{"formula": "4H-SnS2", "case": "nanosheet, 2-layer stack", "xc": "PBE+D3", "electron affinity [eV]": 5.21, "measured": "SnS2 (P-3m1): electron affinity = 4.16 eV (single crystal, 300 K, slight surface contamination, possible band bending, XPS and IPES)"}